formula & symmetry & case & theory & ionization potential [eV] \\
\hline
chromium silicon telluride (CrSiTe$_{3}$) & R$\bar{3}$ & 2D slab, 2-layer-thick film & rSCAN & 5.25 \\
S1 Te1 W1 & - & 2D slab & LAK & 5.01 \\